First-principles data

When InRu3Sc2 (space group P-3m1) is calculated with Meep, on r2SCAN, the wire-grid extinction ratio (ER) at λ = 365 nm is 39.6 dB and the TM transmittance of the wire-grid polarizer at 365 nm is 62 %.